First-principles data

Crystal & System & Method & Remark & O-H stretching mode frequency (harmonic) [cm-1] & Length of the O–H bond [Å] & Bader net charge on hydrogen [e] \\
\hline
H interstitial in amorphous InGaZnO$_4$ (cooling rate 3 K/ps) & charge -1, as a hydroxyl whose O is bonded to In at 2.08 Å, In at 2.16 Å, with the next O 1.8 Å from H & DFT (r2SCAN) & a learned potential made the glass; this method's wavenumbers just missed their lab check & 3356 & 0.981 & 0.60 \\